DFT results

1. cubic Sr₄Zn in Pm-3m: LDA density of states within about 0.4 eV of the Fermi energy 1.029 states/eV per atom
2. cubic Co₂Al₃Si in Fd-3m, substitutional iron on the cobalt site, on 1 of 8 sublattice sites: LDA (remark: doubtful: it includes the strain energy of another functional's geometry) substitution energy E_sub 0.07 eV
3. NiAs-type SnCu, substitutional rhenium on the tin site, on 1 of 16 sublattice sites: LAK density of states within about 0.4 eV of the Fermi energy 0.374 states/eV per atom
4. cubic IrPdSi in F-43m, neutral iridium-on-silicon antisite defect, 48-atom supercell, referenced to the pure elements: r²SCAN+D3(BJ) formation energy 4.69 eV
5. Cu2HgIn2S5 in Cm, (010) surface, 3.9 Å film: HSE (remark: doubtful: it includes the strain energy of another functional's geometry) E_surf 0.31 J m-2
6. Ca4Bi2O in I4/mmm, Se substituting for Bi, 1 in 10: HSE calculated largest energy gap near the Fermi level 1.570 eV, calculated occupied-unoccupied gap 0.000 eV
7. monoclinic InSb₃S₆ in P2₁/m, 2D form, 2 layers thick: HISS+SOC (remark: doubtful: the cells may differ in a second way, such as a distortion that only some of them made, so their differences needn't come from the stated change) E_vac − E_CBM 4.45 eV
8. double perovskite Ca₃TeO₆, substitutional arsenic on the oxygen site (site 2 of 3), on 1 of 24 sublattice sites: MGGAC total spin magnetic moment of the cell 1.01 μB, highest spin magnetic moment among all atomic sites 0.371 μB
9. tetragonal Nb₂Co₂GaBi in I-42d, neutral niobium-on-gallium antisite defect, 24-atom supercell, referenced to the pure elements: r²SCAN+rVV10 formation energy 3.12 eV
10. cubic Rb₂LiHgF₆ in Fm-3m: SevenNet-0 (machine-learned potential) G_VRH 11.97 GPa, isotropic Young's modulus in the Voigt–Reuss–Hill (VRH) scheme 32.07 GPa, C11 42.99 GPa, C12 28.58 GPa, C44 16.82 GPa, VRH Poisson's ratio 0.340
11. monoclinic In₈TeS₂Se₅ in Pm: HSE06+D3 volume per atom 30.1 Å3/atom
12. orthorhombic Ta₂O₅ in Cmmm, substitutional indium on the tantalum site, on 1 of 12 sublattice sites: HSE (remark: doubtful: it includes the strain energy of another functional's geometry) substitution energy E_sub 10.41 eV
13. monoclinic AlNbO₄ in P2/c, (001) face, 7.3 Å thick layer: TASK E_vac − E_CBM 3.04 eV
14. pseudo-hollandite TlCr₅Se₈, neutral thallium interstitial, cell size N_atoms = 28: LDA total spin magnetic moment of the cell 31 μB, highest spin magnetic moment among all atomic sites 3.424 μB
15. full-Heusler TiMn₂Ge: vdW-DF-cx total magnetic moment per atom 0.49 Bohr magnetons per atom
16. CaAg2Zn2 in I4/mmm: r²SCAN volume per atom 20.0 Å3/atom
17. tetragonal MgSc₂Co in P4/mmm, (110) face, 4.4 Å thick layer: HISS density of states within about 0.2 eV of the Fermi energy 0.404 states/eV per atom, spin polarization near E_F 83.71 %, highest spin magnetic moment among all atomic sites 1.709 μB
18. monoclinic BaZrSiO₅ in C2/c, substitutional strontium on the barium site, on 1 of 4 sublattice sites: HSE calculated largest energy gap near the Fermi level 5.759 eV, calculated occupied-unoccupied gap 5.759 eV
19. tetragonal Sr₅CaZn₄ in P4/mmm, (110) face, 10.9 Å thick layer: r²SCAN E_surf 0.56 J m-2
20. monoclinic W₄MoS₆Te₄ in Cm: PET-MAD-S 1.6+D3(BJ) (machine-learned potential) heat of formation -0.64 eV atom⁻¹
21. rhombohedral TlBiSSe in R3m, substitutional lead on the thallium site, on 1 of 7 sublattice sites: AM05 (remark: doubtful: it includes the strain energy of another functional's geometry) substitution energy E_sub 0.57 eV
22. monoclinic Cd₂Hg₃Zn₂Te₇ in Cm, neutral tellurium vacancy defect (site 2 of 7), 42-atom supercell, referenced to the pure elements: r²SCAN+D3(BJ)+SOC (remark: doubtful: it includes the strain energy of another functional's geometry) formation energy 1.64 eV
23. trigonal InGaF₆ in P-31c, neutral oxygen interstitial, 48-atom supercell, referenced to the pure elements: GGA-PBEsol formation energy 2.57 eV
24. cubic La₂CrGa₆ in Fm-3m, (110) face, 12.6 Å thick layer: GGA-PBEsol (remark: not the ground state) WF 4.00 eV